Calculations on PtAg2NiSi4 [Pm] with LDA yield a DOS within ~0.2 eV of E_F of 0.308 states/eV per atom.